Within rev-vdW-DF2, Ni(iPr-amd)2 adsorbed on Ni/Si-terminated NiSi(111) precovered with 0.6 iPr-amd per nm² (1.54 nm² cell, iPr-amd: N,N'-diisopropylacetamidinate) (remark: the surface itself rearranges) is found to have a longest C-N bond length within the adsorbate of 1.50 Å.